Calculated properties

InGaZnO4 quenched into the amorphous state at 270 K ps⁻¹, Zn atom (bonded to 4 O; 3.62 Å from the defect) at an O vacancy holding one H (charge +1; as H on metal; the missing O was bonded to 2 In and 2 Ga; nearest metals Ga at 1.9 Å, In at 2.2 Å, Ga at 2.6 Å, In at 2.8 Å and In at 3.5 Å)
functional: DFT (r2SCAN)
remark: such values missed their lab check; a learned potential made the glass
C_Q(⁶⁷Zn): 14.1 MHz
quadrupolar asymmetry parameter ηQ: 0.57